DFT results

Task: estimate the transition-state theory on ωB97M-V//r2SCAN+rVV10 result for the reaction O-H* + MoO2Cl2 → O-MoO2Cl* + HCl at a full inhibitor layer of butylphosphonic acid (bound by BuPO3H2 + OH* → PC4H10O3* + H2O; 0.7 per nm²) on methylated amorphous SiO<sub>2</sub> with 2.8 Si-CH<sub>3</sub>/nm² and 1.4 OH/nm² (model of SiOCH) (in-plane cell area 1.45 nm², pressure of the gas 10 Pa) (remark: not checked against measurements; an unconfirmed saddle; one patch of a glass that a learned potential made; the slab may have a lower form; with estimated vibrations).
Answer: base-10 logarithm of the unimolecular rate constant from the adsorbed state in s⁻¹ at 400 °C 0.8

Task: estimate the PBEsol ΔSCF on r2SCAN+rVV10 geometries result for a surface N atom (bonded to H and Ta; 1.7 Å above the adsorbate-free surface's top heavy atom) beside reacted H2O (split into OH (on Ta) and H (on N)) on bare cubic TaN(100), distorted (coverage 0.65 per nm²) (remark: its lab check passed, but had no case like this; the thin slab distorts; the surface is metastable, as it has a lower form; the slab is probably too thin, so it may be 0.4 eV off; other products may be lower).
Answer: E<sub>B</sub>(N 1s) (E<sub>F</sub> = 0, calibrated to one experimental line) 396.98 eV and N 1s CLS relative to the substrate component -1.66 eV

Task: estimate the vdW-DF2 result for SiH3(NMe2) adsorbed on Ru(0001), with a quarter layer of O in hcp hollows (2×2) (coverage 0.99 per nm², intact) (remark: not checked against measurements; at best metastable, as a reacted form is lower in r2SCAN+rVV10).
Answer: E<sub>ads</sub> (negative for stable adsorption) -0.78 eV

Task: estimate the r2SCAN+rVV10 result for polar orthorhombic (Pca21) HfO<sub>2</sub> with Mg on 3.12% of the cation sites and compensating vacancies on 1.56% of the O sites (single-domain (001) epitaxial film at -3% in-plane biaxial strain, single Hf<sub>31</sub>MgO<sub>63</sub> SQS, 1 ∥ long axis, 3 ∥ polarization defined relative to the fluorite phase) (remark: not checked against measurements).
Answer: piezoelectric tensor element e33 -0.29 C/m2, piezoelectric tensor element e31 -0.45 C/m2, piezoelectric tensor element e32 -1.58 C/m2, piezoelectric tensor element e15 0.05 C/m2 and piezoelectric tensor element e24 0.84 C/m2

Q: What does r2SCAN meta-GGA give for an O atom (bonded to 1 In and 2 Ga; 2.97 Å from the defect) at an O vacancy holding two H (charge +2; as one H on metal and a hydroxyl; the missing O was bonded to 2 In, 1 Ga and 1 Zn; nearest metals Ga at 1.9 Å, Zn at 2.1 Å, In at 2.3 Å, In at 2.5 Å and Zn at 3.3 Å) in amorphous InGaZnO<sub>4</sub> cooled from the melt at 3 K/ps (remark: such values missed their lab check; a learned potential made the glass)?
A: The ¹⁷O quadrupolar coupling constant C_Q is 4.68 MHz and the quadrupolar asymmetry parameter η<sub>Q</sub> is 0.12.

Q: What does RPBE ΔSCF on r2SCAN+rVV10 geometries give for a C atom (in C6H15O3Si; bonded to 3 H and C; 5.3 Å above the adsorbate-free surface's top heavy atom; one of 2 alike) of reacted Si(OEt)4 (split into C6H15O3Si (on Ir and O) and C2H5O (on Ir)) on 0.25 ML O(fcc)/Ir(111)-(2×2) (0.98 nm⁻² coverage) (remark: not checked against measurements; other products may be lower; the hole is probably overscreened in this small cell; a charge-transfer final state, so the main line may lie higher)?
A: The core-level C 1s binding-energy shift (relative to C bonded to 3 H and C in gaseous Si(OEt)4, after adding the adsorbate-free surface's work function) is 0.39 eV.

Q: What does vdW-DF2 give for Cl adatom on a bare Mo(110) slab (adsorbate density 0.89 nm^-2) (remark: the same calculation in r2SCAN+rVV10 missed its lab check)?
A: The E<sub>ads</sub> (negative for stable adsorption) is -3.87 eV and the E<sub>ad</sub> referenced to 0.5 Cl<sub>2</sub> is -2.74 eV.

Q: What does r2SCAN+rVV10 give for the reaction Hthd → C11H19O2* + H* (by C-H scission, with the H going to the surface's N; Hthd = 2,2,6,6-tetramethyl-3,5-heptanedione (enol)) on pristine TiN(100) (1.78 nm² supercell) (remark: this method missed its lab check on barriers)?
A: The barrier height measured from the adsorbed state is 2.04 eV and the E<sub>TS</sub> relative to the separated reactants is -0.33 eV.

Q: What does HSE06 hybrid DFT give for the point defect Co<sub>i</sub> in monoclinic HfO<sub>2</sub> [P2<sub>1</sub>/c] (remark: a lower state may be missing; this method missed its lab check)?
A: The highest stable charge q is 3 e and the lowest charge state that is stable is -1 e.

Q: What does rev-vdW-DF2 give for the band of the symmetric Si-C stretch of CH3 bonded to Si (mixed with the bend of NH bonded to two Si; one mode per cell) at the reacting site after the step N-H* + SiMe3(NMe2) → N-SiMe3* + HNMe2 on Si(100)-2×1 saturated with one NH<sub>2</sub> and one H per dimer (NH<sub>2</sub> groups aligned on one side of the row) (cell area 1.2 nm²) (remark: the product may have lower forms)?
A: The wave number (harmonic) is 581 cm⁻¹.

Q: What does r2SCAN+rVV10 give for an unsupported (210) nanosheet comprising 8 cationic layers of antipolar Pbca-Hf<sub>0.5</sub>Zr<sub>0.5</sub>O<sub>2</sub> (indices in the a, b, c = 10.0, 5.2, 5.1 Å setting, Hf/Zr alternating plane by plane, adsorbate-free) (remark: not checked against measurements)?
A: The mean bond length in cation plane 1 from the higher-E<sub>vac</sub> surface is 2.069 angstrom, the mean bond length in cation plane 2 from the higher-E<sub>vac</sub> surface is 2.136 angstrom, the mean bond length in cation plane 3 from the higher-E<sub>vac</sub> surface is 2.137 angstrom, the mean bond length in cation plane 4 from the higher-E<sub>vac</sub> surface is 2.141 angstrom, the mean bond length in cation plane 5 from the higher-E<sub>vac</sub> surface is 2.141 angstrom and the mean bond length in cation plane 6 from the higher-E<sub>vac</sub> surface is 2.136 angstrom.

Q: What does r2SCAN meta-GGA give for the point defect Mo<sub>Si</sub> in 4H-SiC [P6<sub>3</sub>mc] (at the 2a Wyckoff position with 4 C nearest neighbours, average distance 1.88 Å)?
A: The Bader charge of the Mo atom in charge state +2 is 1.80 e, the Bader charge of the Mo atom in charge state +1 is 1.66 e and the Bader charge of the Mo atom in charge state 0 is 1.47 e.

Q: What does r2SCAN with semicore states give for an In atom (bonded to 5 O at 2.06 to 2.29 Å) in amorphous In-Ga-Zn oxide (In:Ga:Zn = 2:1:1) (defect-free, quenched sample 5) (remark: such values missed their lab check, which had only other elements; a learned potential made the glass)?
A: The ¹¹⁵In NQCC (C_Q) is -218 MHz.

Task: estimate the RPBE//rev-vdW-DF2 result for the reaction 1/2 IrAl(s) + AlH(CH3)2(g) → 1/2 IrAl3(s) + 1/4 C(s) + 7/4 CH4(g) (remark: this method missed its lab check, putting depositions too far uphill).
Answer: electronic energy of reaction -1.88 eV, Δ<sub>r</sub>G at 200 °C, p<sub>i</sub> = 1 bar for every gas -1.88 eV, Δ<sub>r</sub>G at 300 °C, p<sub>i</sub> = 1 bar for every gas -1.91 eV and Δ<sub>r</sub>G at 400 °C, p<sub>i</sub> = 1 bar for every gas -1.93 eV

Task: estimate the scalar-relativistic r2SCAN result for the potassium–zinc neutral-atom pair in isolation (different orbitals for different spins, lowest state found).
Answer: ⟨S²⟩ at 0.2 Å 8.76, ⟨S²⟩ at 0.25 Å 0.75, ⟨S²⟩ at 0.3 Å 0.75, ⟨S²⟩ at 0.35 Å 0.75, ⟨S²⟩ at 0.4 Å 0.77 and ⟨S²⟩ at 0.45 Å 0.76

Q: What does r2SCAN on r2SCAN+rVV10 geometries give for one He atom in amorphous HfSiO4 (at one cell's bottleneck, in a ring of 3 Hf, 2 Si and 5 O atoms, centred 2.01 Å from the nearest atom of the undisturbed glass, closest contact He to O 2.28 Å) (remark: not checked against measurements; a learned potential made the glass)?
A: The overall permeation barrier along the optimal minimum-energy path (MEP) through the glass, referenced to the isolated gas species is 0.53 eV and the E<sub>a</sub> for diffusion (highest transition state on the easiest route through the glass vs. the most stable site) is 0.51 eV.

Q: What does PBEsol + a Boltzmann size-effect model give for LuPdAl [P-62m] ((0001) top surface, current along [11-20], single crystal with fully diffuse surfaces) (remark: not checked against measurements; its bulk resistivity comes from a calculation that missed its lab check; the lattice has imaginary phonons at 295 K in one or more functionals)?
A: The ρ<sub>film</sub> (5 nm, 295 K) is 50.5 μΩ-cm, the ρ<sub>film</sub> (10 nm, 295 K) is 45.1 μΩ-cm and the ρ<sub>film</sub> (20 nm, 295 K) is 41.9 μΩ-cm.

Task: estimate the r2SCAN with HSE06 band edges result for the point defect Si<sub>N</sub> in c-BN (remark: a further charge may be stable; this method missed its lab check).
Answer: highest stable charge q 1 e and lowest charge state that is stable -1 e

Task: estimate the ωB97M-V//r2SCAN+rVV10 result for the reaction [C5H7O2]* + HfCp2Cl2 → Cl* + [C5H7O2]Hf(C5H5)2Cl (HfCp2Cl2 = dichlorobis(cyclopentadienyl)hafnium) at a full inhibitor layer of acetylacetone (enol) (bound by Hacac + NH2* → C5H7O2* + NH3; 3.4 per nm²), less one molecule per cell, on amorphous Si3N4 with 4.3 NH2 and 4.3 NH per nm² (1.16 nm² cell) (remark: not checked against measurements; its edge-sharing tetrahedra may be unusually reactive; one patch of a glass that a learned potential made; the slab has a lower form).
Answer: ΔE<sub>r</sub> for non-interacting reactants going to non-interacting products 1.17 eV

Task: estimate the ωB97X-D3(BJ) result for the gas-phase abstraction reaction of H atoms with Si(OCH<sub>3</sub>)<sub>4</sub> to give Si(OCH<sub>2</sub>)(OCH<sub>3</sub>)<sub>3</sub> and H<sub>2</sub>.
Answer: S(TS) − S(separated reactants) at 298 K and 1 bar on the doublet spin surface -90.9 J/(mol K) and ZPE contribution to ΔH‡ relative to the separated reactants on the doublet surface -6.0 kJ mol⁻¹

Q: What does r2SCAN+rVV10//rev-vdW-DF2 give for SiH(ads) on CoSi(100), mixed Co–Si termination (surface cell area 1.17 nm²) (remark: not checked against measurements; at best metastable in rev-vdW-DF2; the slab's lower magnetic state isn't used)?
A: The average formation energy per adsorbed species at 11.1 per square nanometre, relative to SiH<sub>4</sub> and H<sub>2</sub> in the gas phase is -0.63 eV.

Q: What does r2SCAN+rVV10 give for a free-standing (112) film of 8 cation layers cut from tetragonal (P42/nmc) ZrO2 (indexed on a 3.6 × 3.6 × 5.2 Å cell, 1×2 cell, bare) (remark: not checked against measurements; it may have no barrier to the lower form; only metastable)?
A: The mean bond length in cation plane 1 from the higher-E<sub>vac</sub> surface is 2.082 angstrom, the mean bond length in cation plane 2 from the higher-E<sub>vac</sub> surface is 2.115 angstrom, the mean bond length in cation plane 3 from the higher-E<sub>vac</sub> surface is 2.151 angstrom, the mean bond length in cation plane 4 from the higher-E<sub>vac</sub> surface is 2.160 angstrom, the mean bond length in cation plane 5 from the higher-E<sub>vac</sub> surface is 2.148 angstrom and the mean bond length in cation plane 6 from the higher-E<sub>vac</sub> surface is 2.157 angstrom.

Q: What does LAK on r2SCAN geometries give for an O atom (bonded to 3 Ga; 1.85 Å from the defect) at interstitial H (charge +1; as a hydroxyl; nearest metals Ga at 2.3 Å, Zn at 2.4 Å, Ga at 2.5 Å, Zn at 2.7 Å and Ga at 2.9 Å) in amorphous mixed oxide of indium, gallium and zinc in the atomic proportions 1:2:1 (remark: such values missed their lab check; a learned potential made the glass; the sign means little, as η is near 1)?
A: The ¹⁷O quadrupolar coupling constant C_Q is -4.22 MHz.

Q: What does DFT-LDA give for monoclinic (P21/c) Hf0.5Zr0.5O2 with Mn on 6.25% of the cation sites and compensating vacancies on 3.12% of the O sites (stress-free, one quasi-random Hf15Zr15Mn2O62 cell) (remark: not checked against measurements)?
A: The minimum pseudocubic lattice parameter is 5.077 angstrom, the b<sub>pc</sub> (a<sub>pc</sub> ≤ b<sub>pc</sub> ≤ c<sub>pc</sub>) is 5.146 angstrom and the largest of the three pseudocubic cell lengths is 5.235 angstrom.

Task: estimate the r2SCAN+rVV10//rev-vdW-DF2 result for SiH<sub>2</sub>SiH<sub>2</sub> adsorbate on the silicon-terminated (112) face of tetragonal-phase WSi<sub>2</sub> (remark: the same calculation in rev-vdW-DF2 missed its lab check; some starts fell apart, so it may be short-lived).
Answer: energy of formation from SiH<sub>4</sub>(g) and H<sub>2</sub>(g) -1.24 eV

Task: estimate the r2SCAN + T-matrix and Boltzmann transport result for the point defect Sb<sub>As</sub> in zinc-blende InAs [F-43m] (neutral, defect concentration 1 × 10²⁰ cm⁻³) (remark: this method missed its lab check; the host's gap nearly or wholly closes in this functional).
Answer: lattice thermal conductivity κ<sub>L</sub> at 300 K in the mass-only approximation for defect scattering 21.8 W/m·K and lattice thermal conductivity κ<sub>L</sub> at 300 K including only the force-constant perturbation of the defect 22.3 W/m·K

Q: What does a collision-limit estimate on PBE0-D3(BJ) give for the gas-phase reaction Sb(SH)3 → Sb(SH)2 + SH (remark: not checked against measurements)?
A: The maximum possible log10 k∞ at 200 °C, k∞ in s⁻¹ is -10.1, the maximum possible log10 k∞ at 300 °C, k∞ in s⁻¹ is -5.3 and the maximum possible log10 k∞ at 400 °C, k∞ in s⁻¹ is -1.9.

Task: estimate the LAK on r2SCAN geometries result for an In atom (bonded to 5 O; 3.77 Å from the defect) at an O vacancy (charge +2; the missing O was bonded to 1 In, 1 Ga and 1 Zn; nearest metals Ga at 1.9 Å, In at 2.1 Å, Zn at 2.3 Å, Zn at 3.2 Å and Zn at 3.3 Å) in amorphous mixed oxide of indium, gallium and zinc in the atomic proportions 1:1:4 (remark: such values missed their lab check, which had only other elements; a learned potential made the glass; includes a lasting rearrangement of the glass).
Answer: ¹¹⁵In NQCC (C_Q) 195 MHz

Task: estimate the DD-RSH-CAM result for the point defect Si<sub>Ta</sub> in ferroelectric LiTaO<sub>3</sub> [R3c].
Answer: d<sub>NN</sub>(Si–O) at q = +3 1.59 angstrom, Si displacement from the ideal lattice site, charge state +3 0.96 angstrom, d<sub>NN</sub>(Si–O) at q = +2 1.61 angstrom, Si displacement from the ideal lattice site, charge state +2 0.82 angstrom, d<sub>NN</sub>(Si–O) at q = -1 1.75 angstrom and Si displacement from the ideal lattice site, charge state -1 0.02 angstrom

Q: What does RPBE//rev-vdW-DF2 give for an adlayer of acac on Co/Si-terminated CoSi2(110) (1.62 nm² cell, acac: acetylacetonate) (remark: not checked against measurements; the surface itself rearranges)?
A: The adsorbate formation energy, averaged over all adsorbates at 4.9/nm², with respect to CH<sub>4</sub>(g), H<sub>2</sub>O(g) and H<sub>2</sub>(g) is 7.52 eV.

Task: estimate the TASK result for a Ga dangling bond (backed by three As) with Si in place of the Ga near the interface of Al2O3 on In0.5Ga0.5As(110) (0.8 Å inside In<sub>0.5</sub>Ga<sub>0.5</sub>As from its lower (110) interface with Al<sub>2</sub>O<sub>3</sub> (interface 2)) (remark: one site in one model; shallow levels aren't counted).
Answer: preferred charge state in the p-type limit (Fermi level at the In<sub>0.5</sub>Ga<sub>0.5</sub>As VBM) 1 e and most stable defect charge when the Fermi energy is at the bottom of the In<sub>0.5</sub>Ga<sub>0.5</sub>As conduction band 0.00 e

Q: What does transition-state theory on r2SCAN+rVV10 give for the reaction O-[C3H7Cl2Si]* + MoO2Cl2 → O-MoOCl2(O[C3H7Cl2Si])* at a full inhibitor layer of trichloro(propyl)silane (bound by Si(nPr)Cl3 + H* → SiC3H7Cl2* + HCl; 2.7 per nm²) on amorphous Al<sub>2</sub>O<sub>3</sub> surface with an OH density of 7.2 nm⁻² (in-plane cell area 1.11 nm², pressure of the gas 10 Pa) (remark: not checked against measurements; an unconfirmed saddle; one patch of a glass that a learned potential made; the slab has a lower form; with estimated vibrations)?
A: The log10 of the prefactor of the reaction from the adsorbed state in s⁻¹ at 400 °C is 11.4 and the base-10 logarithm of the unimolecular rate constant from the adsorbed state in s⁻¹ at 400 °C is 3.9.